Simulation summary

We ran PBEsol ΔSCF on r2SCAN geometries on the complex formed by a substitutional Ga impurity at the Zr site and a substitutional F impurity at the O site (GaZr–FO) in monoclinic ZrO₂ (P2₁/c) (charge -2, on the O site with 3 Zr at 2.05 to 2.16 Å, atom: Zr with 6 O at 2.05 to 2.25 Å and 1 F at 2.21 Å, 2.2 Å from the defect) (remark: such values missed their lab check, which had only other elements; less sure, as charge may have moved towards the hole) and found that its change in zirconium 3d binding energy from its perfect-crystal value is -0.62 eV.
When Mg on In's site next to Zr on In's site in bixbyite In2O3 (Ia-3) (charge 0, on the In site with 6 O at 2.18 Å and the In site with 6 O at 2.13 to 2.23 Å, atom: Zr with 6 O at 2.05 to 2.20 Å, part of the defect) is calculated with r2SCAN ΔSCF (remark: such values missed their lab check, which had only other elements), the Zr 3d BE shift referenced to the zirconium-on-indium defect with charge +1 is -0.43 eV, the initial-state term of ΔEB(Zr 3d) (reference: Zr on the In site, defect charge +1) is -0.44 eV and the core-hole screening contribution to the Zr 3d binding-energy shift with respect to substitutional Zr_In with charge +1 is 0.01 eV.
We ran r2SCAN ΔSCF on HSE06 geometries on a Zr atom (bonded to 6 O at 2.02 to 2.27 Å; 4.2 Å from the defect's centre; 4.9 Å into the amorphous ZrO2 from the interface) at interstitial H (charge +1; 2.4 Å into the amorphous ZrO2 from the interface) in a stack of all-amorphous ZrO₂-on-Al₂O₃ stack (remark: atoms' shifts narrowly missed their lab check; one small model of the interface) and found that its Zr 3d CLS vs. mean BE inside defect-free a-ZrO₂ is 0.13 eV.
We ran r2SCAN ΔSCF on HSE06 geometries on a Zr atom (bonded to 7 O at 2.00 to 2.57 Å; 4.2 Å from the defect's centre; 2.9 Å into the amorphous ZrO2 from the interface) at interstitial H (charge -1; 3.1 Å into the amorphous ZrO2 from the interface) in a stack of all-amorphous ZrO₂-on-SiO₂ stack (remark: atoms' shifts narrowly missed their lab check; one small model of the interface) and found that its Zr 3d CLS vs. the same atom with the defect absent is -0.05 eV.
We ran LAK ΔSCF on r2SCAN geometries on a Zr atom (bonded to 5 O at 2.03 to 2.33 Å and 1 H at 2.11 Å; bonded to the added H; 3.0 Å into the orthorhombic Hf0.5Zr0.5O2 from the electrode's outer plane that the polarization points away from) at interstitial H (1.5 Å into the orthorhombic Hf0.5Zr0.5O2 from the electrode's outer plane that the polarization points away from) in a stack of o-phase Hf₀.₅Zr₀.₅O₂ with W(001) top and bottom electrodes (remark: atoms' shifts narrowly missed their lab check; one small model of the interface; without the defect, a final state screened by an electron from the metal, up to 1 eV under the poorly screened one; a final state screened by an electron from the metal, up to 1 eV under the poorly screened one) and found that its Zr 3d CLS vs. the same atom with the defect absent is 0.13 eV.
We ran PBEsol ΔSCF on r2SCAN geometries on Ca on Hf's site next to Zr on Hf's site in monoclinic HfO2 (P21/c) (charge -2, atom: Zr with 7 O at 1.96 to 2.30 Å, part of the defect) (remark: such values missed their lab check, which had only other elements) and found that its Zr 3d BE shift referenced to the zirconium-on-hafnium defect with charge 0 is -0.58 eV.
When a Zr atom (bonded to 7 O at 1.99 to 2.71 Å; 6.9 Å from the defect's centre; 1.3 Å into the orthorhombic Hf0.5Zr0.5O2 from the interface) at interstitial H (charge +1; 1.0 Å into the amorphous SiO2 from the interface) in a stack of orthorhombic Hf₀.₅Zr₀.₅O₂(100)/amorphous SiO₂ stack is calculated with HSE06 ΔSCF (remark: atoms' shifts narrowly missed their lab check; one small model of the interface; the alloy is an ordered stand-in), the Zr 3d core-level shift from the average line within undefected orthorhombic-phase Hf₀.₅Zr₀.₅O₂ is 0.33 eV.
We ran r2SCAN ΔSCF on the complex formed by a substitutional Zr impurity at the La site and a substitutional Y impurity at the La site (ZrLa–YLa) in hexagonal La₂O₃ (P3̄m1) (charge +1, on the O site with 4 La at 2.37 to 2.45 Å, atom: Zr with 6 O at 2.11 to 2.21 Å, part of the defect) (remark: such values missed their lab check, which had only other elements) and found that its Zr 3d BE shift referenced to the zirconium-on-lanthanum defect with charge +1 is -0.06 eV, its initial-state term of ΔEB(Zr 3d) (reference: Zr on the La site, defect charge +1) is -0.14 eV and its core-hole screening contribution to the Zr 3d binding-energy shift with respect to substitutional Zr_La with charge +1 is 0.08 eV.